{"formula": "Nb2Pd3Se8", "sg": "Pbam", "xc": "phonons at Γ and the response to a field (r2SCAN+rVV10)", "static permittivity, as AMSET was given it": 16.4, "polar phonon's effective energy [meV]": 17}
{"formula": "pyrite-type MgSe2", "case": "temperature: 900, bands: hse06, carriers: holes, doping: 19", "xc": "r2SCAN's bands fitted to HSE06's (with spin-orbit coupling)", "band gap of the bands used, in HSE06 with spin-orbit coupling [eV]": 2.64}
{"formula": "SrY2Si3O10", "sg": "P-1", "xc": "r2SCAN meta-GGA", "lattice thermal conductivity along a at 300 K by the Boltzmann equation in r2SCAN [W/(m K)]": 3.47, "lattice thermal conductivity along b at 300 K by the Boltzmann equation in r2SCAN [W/(m K)]": 2.75, "lattice thermal conductivity along c at 300 K by the Boltzmann equation in r2SCAN [W/(m K)]": 2.91, "free path beyond which half of the heat is carried at 300 K by the Boltzmann equation in r2SCAN [nm]": 19.6, "mean lattice thermal conductivity with one isotope of each element at 300 K by the Boltzmann equation in r2SCAN [W/(m K)]": 3.05, "share of the heat-carrying phonons' scattering that is by four-phonon collisions at 300 K by the Boltzmann equation in r2SCAN [%]": 9.7}
{"formula": "Ba3SeO6", "sg": "No. 148", "xc": "r2SCANh", "remark": "without LO-TO splitting", "highest zone-center phonon frequency [cm⁻¹]": 721}